RPBE + harmonic transition-state theory on rescaled rev-vdW-DF2 geometries and vibrations gives N out-diffusion at the Ru(101̄1) surface (7 N adatoms per cell (10.6 nm⁻²), the most weakly bound one resurfacing from its preferred site at most 2.15 Å deep to its preferred surface site while the rest remain adsorbed) (remark: not checked against measurements; the highest saddle may be that of a move along the surface) a base-10 logarithm of the rate constant in s⁻¹ at 200 °C of 0.5, a base-10 logarithm of the rate constant in s⁻¹ at 300 °C of 2.7 and a base-10 logarithm of the rate constant in s⁻¹ at 400 °C of 4.3.

HSE06 predicts that the W_{Hf}–Si_{Hf} center in ordered Hf₀.₅Zr₀.₅O₂ (space group No. 7) (polar orthorhombic phase, Hf and Zr in alternate (001) planes, charge -1, spin 3/2, about C1 symmetry, nucleus: Hf with 7 O at 2.04 to 2.31 Å, 3.44 Å from the atom with the most spin) has a Voronoi spin population of the atom of 0.007 electrons and a Nd↑ − Nd↓ in the atom's PAW sphere of 0.005 electrons.